At the r²SCAN level, MgSiF6 (Fm-3m) shows an electronic permittivity by r2SCAN of 1.81.

According to r²SCAN, CuCrCl4 (P1) has a formation energy of -1.03 eV per atom.

According to PBE, L12 ScRh₃ has a magnetic moment of 0.00 μB per atom.

According to r2SCAN+D3, CaGa₂Se₄ (calcium selenogallate) (Cc) has a formation energy of -1.14 eV per atom.

At the r²SCAN level, TaNbS2 (P-6m2) shows a magnetic moment of 0.00 μB per atom.

According to r²SCAN, YNi₄PdP₃ (Cmcm) has a magnetic moment of 0.00 μB per atom.

According to r²SCAN, LiNiFeO₄ (P2/m) has a largest atomic moment of 3.91 μB, a magnetisation of 0.00 T and a lead of parallel spins over the best other order of -14 meV per magnetic atom.

At the r²SCAN level, PbOsF₆ (P1̄) shows a volume of 15.8 Å³ per atom.

According to r²SCAN, Fe₄CoRhIr₂ (R3̄m) has a volume of 13.1 Å³ per atom.

According to r²SCAN, LiAgF₄ (C2/m) has a density of 4.32 g/cm³ and a cohesive energy of 3.21 eV/atom.

According to PBE, AgHgSBr (Pmma) has a density of 6.13 g/cm³, an energy above competing phases of -28 meV/atom and a cohesive energy of 2.09 eV/atom. When AgHgSBr (orthorhombic) is measured, the density is 6.59 g/cm³ (X-ray density).

According to PBEsol+DMFT at 600 K with a fixed double counting, HfNi₄As₂ (P4₂/mnm) has a magnetic ions' share of the states at the poorer edge of the gap by DMFT, taken as 0 if there is no gap or a wide band sets it of 0.0 %.